r2SCAN run on orthorhombic B₄SiW₄ (Immm), (001) surface finished: work function = 4.6 eV
r2SCAN run on orthorhombic BIrTa (Pnma), (102) surface finished: work function = 5.0 eV
r²SCAN+rVV10 run on NiAuAl (P4/nmm), (001) surface, no spin finished: work function = 5.1 eV
r2SCAN run on Ni4Al5S (I4/mmm), (001) surface, no spin finished: work function = 4.8 eV
r2SCAN run on TiCuAg2 (Pmmn), (001) surface finished: work function = 4.1 eV
r2SCAN run on orthorhombic AgPt₃Sn₄ (Cmce), (130) surface finished: work function = 4.5 eV
r2SCAN run on hexagonal C₁₂Nb₁₂Sn₇Ta₁₂ (P6̄m2), (0001) surface finished: work function = 5.1 eV
r²SCAN+rVV10 run on tetragonal As₄In₃Te₂Zn₃ (P4̄m2), (001) surface finished: work function = 5.8 eV
r2SCAN run on Mo2COS (Cmcm), (010) surface finished: work function = 4.9 eV
r2SCAN run on B2 NiGa (Pm-3m), (111) surface, no spin finished: work function = 4.6 eV
r2SCAN run on orthorhombic Mo₂Ni₃Pd₃W (Ama2), (010) surface, no spin finished: work function = 5.0 eV
r2SCAN run on triclinic GeNi₈Si₇ (P1̄), (011̄) surface, no spin finished: work function = 4.7 eV
r²SCAN+rVV10 run on tetragonal Bi₄Pb₃Pd₃ (I4/m), (114) surface finished: work function = 4.2 eV
r²SCAN+rVV10 run on SrSn2Bi (P4/mmm), (111) surface finished: work function = 3.8 eV
r2SCAN run on rhombohedral PtRu₂ (R3̄m), (0001) surface finished: work function = 5.5 eV
r2SCAN run on Cu3Zr8N8S6 (R-3m), (0001) surface finished: work function = 5.1 eV
r2SCAN run on rhombohedral CoFe₃Sc₂ (R3̄m), (022̄1) surface finished: work function = 3.7 eV
r²SCAN+rVV10 run on monoclinic GeNb₂Te₄ (C2/m), (001) surface finished: work function = 4.5 eV
r2SCAN run on SrZn2Si2 (I4/mmm), (101) surface finished: work function = 2.5 eV
PBEsol run on orthorhombic Al₄GaGeTi₂ (Cmmm), (011) surface finished: work function = 4.2 eV
r2SCAN run on orthorhombic Ag₂HgPd₃Y (Cmmm), (010) surface finished: work function = 4.2 eV
r2SCAN run on ReB2 (R-3m), (11-20) surface finished: work function = 5.0 eV
r2SCAN run on Ti3CuSi3 (Cmcm), (114) surface finished: work function = 4.4 eV
r2SCAN run on orthorhombic titanium disilicide (Cmmm), (151) surface finished: work function = 4.1 eV; vs measured: TiSi2 (Fddd): work function 4 eV (approximate mid-value of reported values)